Computed values

Ir(111), with a quarter layer of O in fcc hollows (2×2), C atom (bonded to 3 F and C) of intact adsorbed CF3COOH, coverage 0.98 per nm²; RPBE ΔSCF on r2SCAN+rVV10 geometries (remark: its lab check passed, but had no case like this; at best metastable, as a reacted form is lower; a bond of the surface opens); C 1s binding energy (referenced to the Fermi level, calibrated to one measured line): 290.93 eV
clean (0001) surface of ruthenium, C atom (bonded to 3 H and C) of intact adsorbed BuNH2, coverage 0.99 per nm²; RPBE ΔSCF on r2SCAN+rVV10 geometries (remark: its lab check passed, but had no case like this); C 1s binding energy (referenced to the Fermi level, calibrated to one measured line): 284.57 eV
clean (110) surface of molybdenum, C atom (in C2H5; bonded to 3 H and C, and to Mo of the surface) of reacted AlEt3 (split into C4H10Al (on Mo) and C2H5 (on Mo)), coverage 0.89 per nm²; r2SCAN ΔSCF on r2SCAN+rVV10 geometries (remark: its lab check passed, but had no case like this; other products may be lower); C 1s binding energy (referenced to the Fermi level, calibrated to one measured line): 285.26 eV
SiO₂ (amorphous, 4.1 surface OH per nm²), C atom (in C3H10N, which has no bond to the surface; bonded to 3 H and N; one of 3 alike) of reacted NMe3 (turned into C3H10N (with H from the slab, with no bond to the surface)), coverage 0.69 per nm²; HSE06 ΔSCF on r2SCAN+rVV10 geometries (remark: its lab check passed, but had no case like this; one small patch, and a learned potential made the glass; the surface is metastable, as it has a lower form; other products may be lower); C 1s binding energy (referenced to the vacuum level of the adsorbate-free surface, calibrated to one measured line): 292.26 eV
(2×1)-reconstructed Si(100) surface with one Si–NH₂ and one Si–H per dimer, all Si–NH₂ on the same side of the row, C atom (in CO; bonded to O, and to N and Si of the surface) of reacted CO (turned into CH2NO (with NH2 from the slab, on Si)), coverage 0.85 per nm²; PBEsol ΔSCF on r2SCAN+rVV10 geometries (remark: other products may be lower; less sure, as electrons probably drifted into a level that the hole pulls down); C 1s binding energy (referenced to the vacuum level of the adsorbate-free surface, calibrated to one measured line): 290.96 eV
HfO₂ (amorphous, 6.7 surface OH per nm²), C atom (bonded to H, N and C; one of 2 alike) of intact adsorbed pyridine, coverage 0.84 per nm²; PBEsol ΔSCF on r2SCAN+rVV10 geometries (remark: its lab check passed, but had no case like this; one small patch, and a learned potential made the glass); C 1s binding energy (referenced to the vacuum level of the adsorbate-free surface, calibrated to one measured line): 290.44 eV
clean (0001) surface of cobalt, C atom (in C2H5; bonded to 3 H and C) of reacted GaEt3 (split into C4H10Ga (on Co) and C2H5 (on Co)), coverage 1.19 per nm²; r2SCAN ΔSCF on r2SCAN+rVV10 geometries (remark: its lab check passed, but had no case like this; other products may be lower); C 1s binding energy (referenced to the Fermi level, calibrated to one measured line): 284.42 eV
hydroxylated (1̄11) surface of monoclinic ZrO₂ with 4.5 bridging OH groups per nm², C atom (in C4H12NSi; bonded to 3 H and C; one of 2 alike) of the adsorbed product of the step O-H* + SiH2(NEt2)2 → O-SiH2(NEt2)* + HNEt2, coverage 0.75 per nm²; r2SCAN ΔSCF on r2SCAN+rVV10 geometries (remark: its lab check passed, but had no case like this; the product may have lower forms); C 1s binding energy (referenced to the vacuum level of the adsorbate-free surface, calibrated to one measured line): 289.62 eV
Al₂O₃ (amorphous, 7.2 surface OH per nm²), C atom (bonded to 3 H and Si) of intact adsorbed SiMeCl3, coverage 0.90 per nm²; r2SCAN ΔSCF on r2SCAN+rVV10 geometries (remark: its lab check passed, but had no case like this; one small patch, and a learned potential made the glass; the surface is metastable, as it has a lower form; at best metastable, as a reacted form is lower; a bond of the surface opens); C 1s binding energy (referenced to the vacuum level of the adsorbate-free surface, calibrated to one measured line): 289.11 eV
bare non-crystalline InGaZnO₄, C atom (bonded to H, N and C; one of 2 alike) of intact adsorbed pyridine, coverage 0.86 per nm²; r2SCAN ΔSCF on r2SCAN+rVV10 geometries (remark: its lab check passed, but had no case like this; one small patch, and a learned potential made the glass); C 1s binding energy (referenced to the vacuum level of the adsorbate-free surface, calibrated to one measured line): 291.88 eV
amorphous Si₃N₄ (NH₂: 4.3 nm⁻², NH: 4.3 nm⁻²), C atom (bonded to 3 H and Al; one of 3 alike) of intact adsorbed AlMe3, coverage 0.86 per nm²; PBEsol ΔSCF on r2SCAN+rVV10 geometries (remark: its lab check passed, but had no case like this; one small patch, and a learned potential made the glass; the surface is metastable, as it has a lower form); C 1s binding energy (referenced to the vacuum level of the adsorbate-free surface, calibrated to one measured line): 287.07 eV
bare Ge(100) p(2×2) surface with tilted dimers, C atom (bonded to 3 H and C; one of 2 alike) of intact adsorbed iPrOH, coverage 0.78 per nm²; r2SCAN ΔSCF on r2SCAN+rVV10 geometries; C 1s binding energy (referenced to the vacuum level of the adsorbate-free surface, calibrated to one measured line): 289.82 eV